First-principles data

Compound, Case, Theory, Remark, "Oxygen partial atomic charge (IAO scheme, ground state) [e]"
structural model 2 of SiO2 on (110)-oriented Si, "O atom (bonded to 2 Si at 1.61 Å with an angle of 123°; 3.5 Å from the defect's centre; 0.4 Å into the amorphous SiO2 from the interface) at a Si dangling bond (backed by three Si, a centre of the Pb family) (charge +1; 2.6 Å into the Si from the interface) in a stack", HSE06, one small model of the interface, -0.90